First-principles data

* entrance-channel complex of the gas-phase ReF6 + Al(C2H5)3 → Re(C2H5)F5 + Al(C2H5)2F exchange reaction, doublet state: PBE0-D3(BJ)//ωB97X-D3(BJ) (remark: not checked against measurements; strong spin-orbit coupling is left out) ΔH(298 K) relative to separated reactants -34.1 kJ mol⁻¹
* product complex of the gas-phase reaction Ru(cyclo[CHCHCHCHN])(EtCp) + Si(CH3)(OSiH3)3 → Ru(cyclo[CHCHCHCHN])(CH3) + Si(OSiH3)3(cyclo[C(CH2CH3)CHCHCHCH]), singlet; second reactant: a molecular model of a methyl; surface modeled: a low-k organosilicate: r2SCAN-D4//ωB97X-D3(BJ) (remark: not checked against measurements) ΔH(298 K) relative to separated reactants 142.6 kJ mol⁻¹
* post-reaction complex of the ligand exchange MoOCl4 + In(CH3)3 → MoO(CH3)Cl3 + In(CH3)2Cl in the gas phase, singlet state: ωB97M-V//ωB97X-D3(BJ) (remark: not checked against measurements) ΔH(298 K) relative to separated reactants -159.6 kJ mol⁻¹
* post-reaction complex of the ligand exchange TiHI3 + AlH3 → TiH2I2 + AlH2I in the gas phase, singlet state: ωB97M-V//ωB97X-D3(BJ) (remark: not checked against measurements) ΔH(298 K) relative to separated reactants -125.5 kJ mol⁻¹
* product complex of the gas-phase silylation Pt(acac)2 + SiHCl3 → Pt(SiCl3)(acac) + Hacac, singlet; Hacac: acetylacetone (enol), acac: acetylacetonate: PBE0-D3(BJ)//ωB97X-D3(BJ) (remark: not checked against measurements) ΔH(298 K) relative to separated reactants -91.0 kJ mol⁻¹
* AlCl3···CH3SH precursor complex on the gas-phase protolysis pathway to Al(CH3S)Cl2 + HCl, singlet state: ωB97M-V//ωB97X-D3(BJ) (remark: not checked against measurements) ΔH(298 K) relative to separated reactants -98.2 kJ mol⁻¹
* the reactant complex of the gas-phase protolysis Ta((CH3)3CN)(N(CH3)2)3 + CH3OH → Ta((CH3)3CN)(N(CH3)2)2(CH3O) + HN(CH3)2, singlet: PBE0-D3(BJ)//ωB97X-D3(BJ) (remark: not checked against measurements) ΔH(298 K) relative to separated reactants -27.3 kJ mol⁻¹
* AlH(CH3)2···CH3SH precursor complex on the gas-phase protolysis pathway to AlH(CH3S)(CH3) + CH4, singlet state: PBE0-D3(BJ)//ωB97X-D3(BJ) (remark: not checked against measurements) ΔH(298 K) relative to separated reactants -65.8 kJ mol⁻¹
* entrance-channel complex of the gas-phase IrCl(CO)2 + CH3CH2I → Ir(C2H5)ClI(CO)2 oxidative addition, singlet state: r2SCAN-D4//ωB97X-D3(BJ) (remark: not checked against measurements) ΔH(298 K) relative to separated reactants -91.7 kJ mol⁻¹
* the product complex of the gas-phase ligand exchange V(N(CH3)2)4 + AlH3 → VH(N(CH3)2)3 + AlH2(N(CH3)2), doublet: r2SCAN-D4//ωB97X-D3(BJ) (remark: not checked against measurements) ΔH(298 K) relative to separated reactants -130.0 kJ mol⁻¹
* the product complex of the gas-phase ligand exchange Ru(CH2CHCH2)2(cod) + SiH2Cl2 → Ru(CH2CHCH2)(cod)Cl + SiH2ClCH2CHCH2, singlet; cod: 1,5-cyclooctadiene: PBE0-D3(BJ)//ωB97X-D3(BJ) (remark: not checked against measurements) ΔH(298 K) relative to separated reactants 8.1 kJ mol⁻¹
* reactant complex of the gas-phase oxidative addition Rh(C2H4)(acac) + N2H4 → Rh(C2H4)(acac)(NH2)2, singlet; acac: acetylacetonate: ωB97M-V//ωB97X-D3(BJ) (remark: not checked against measurements) ΔH(298 K) relative to separated reactants -155.1 kJ mol⁻¹
* the product complex of the gas-phase silylation MoOCl3 + SiH2Cl2 → MoO(SiHCl2)Cl2 + HCl, doublet: r2SCAN-D4//ωB97X-D3(BJ) (remark: not checked against measurements) ΔH(298 K) relative to separated reactants 51.4 kJ mol⁻¹
* Ga(CH3)3···CH3SH precursor complex on the gas-phase protolysis pathway to Ga(CH3S)(CH3)2 + CH4, singlet state: PBE0-D3(BJ)//ωB97X-D3(BJ) (remark: not checked against measurements) ΔH(298 K) relative to separated reactants -45.9 kJ mol⁻¹
* ScBr3···PH3 precursor complex on the gas-phase protolysis pathway to Sc(PH2)Br2 + HBr, singlet state: PW6B95-D3(BJ)//ωB97X-D3(BJ) (remark: not checked against measurements) ΔH(298 K) relative to separated reactants -91.0 kJ mol⁻¹
* the product complex of the gas-phase ligand exchange PtHF5 + AlH3 → PtH2F4 + AlH2F, triplet: r2SCAN-D4//ωB97X-D3(BJ) (remark: not checked against measurements; a species has a lower, rearranged form; strong spin-orbit coupling is left out) ΔH(298 K) relative to separated reactants -754.2 kJ mol⁻¹